Simulation summary

Compound	Symmetry	System	Method	Remark	Result
MoO<sub>3</sub>	P6<sub>3</sub>	-	r2SCAN	doubtful	nearest-neighbor distance averaged over all atoms 1.763 Å
ScAs	Pm-3m	lattice fixed to that of ScSb	r2SCAN	-	nearest-neighbor distance averaged over all atoms 3.140 Å; average distance from the As site to its 8 nearest neighbors 3.140 Å
cubic SnK<sub>2</sub>Cl<sub>6</sub>	Fm-3m	ε<sub>biax</sub> = +2% in the (001) plane, all other strains zero	r2SCAN	-	nearest-neighbor distance averaged over all atoms 2.696 Å; shortest Sn–X distance (X in the first shell) 2.441 Å; first-shell Sn bond distance (max.) 2.450 Å
GaAl<sub>3</sub>In<sub>6</sub>P<sub>10</sub>	Pm	ε<sub>biax</sub> = -4.5% in the (100) plane, all other strains zero	HSE06	-	nearest-neighbor distance averaged over all atoms 2.362 Å; shortest Ga–X distance (X in the first shell) 2.287 Å; first-shell Ga bond distance (max.) 2.398 Å
V<sub>2</sub>SnS<sub>5</sub>Te	P3m1	ε<sub>biax</sub> = +1.5% in the (0001) plane, all other strains zero	r2SCAN+D3(BJ)	-	nearest-neighbor distance averaged over all atoms 2.499 Å; shortest V–X distance (X in the first shell) 2.364 Å; first-shell V bond distance (max.) 2.446 Å
AlSeF	P-1	lattice fixed to that of AlTeF	rev-vdW-DF2	-	nearest-neighbor distance averaged over all atoms 2.042 Å; average distance from the Se site to its 3 nearest neighbors 2.520 Å
PtIrPd<sub>6</sub>	P4/mmm	-	r2SCAN	-	nearest-neighbor distance averaged over all atoms 2.738 Å; a 3.918 Å; c 7.748 Å; average distance from the Pd site to its 12 nearest neighbors 2.760 Å
In<sub>2</sub>Si<sub>2</sub>O<sub>7</sub>	P2<sub>1</sub>/m	+1.5% strain along [100], no Poisson relaxation	r2SCAN	-	nearest-neighbor distance averaged over all atoms 1.717 Å; shortest In–X distance (X in the first shell) 2.132 Å; first-shell In bond distance (max.) 2.526 Å
KAuS2	Cmcm	on the lattice of RbAuS2	HSE06	-	nearest-neighbor distance averaged over all atoms 2.618 Å; average distance from the K site to its 8 nearest neighbors 3.547 Å
Ni<sub>2</sub>AgIO<sub>6</sub>	R3	-	PBEsol	not the ground state	nearest-neighbor distance averaged over all atoms 1.992 Å
ordered Sn<sub>0.1</sub>Ge<sub>0.3</sub>Si<sub>0.6</sub>	Imm2	+0.75% shear deformation between [001] and [010]	HSE06	-	nearest-neighbor distance averaged over all atoms 2.405 Å; shortest Ge–X distance (X in the first shell) 2.399 Å; first-shell Ge bond distance (max.) 2.580 Å
CuPt<sub>5</sub>P	P4/mmm	lattice fixed to that of Pt<sub>5</sub>AgP	r2SCAN	-	nearest-neighbor distance averaged over all atoms 2.550 Å; average distance from the Cu site to its 12 nearest neighbors 2.815 Å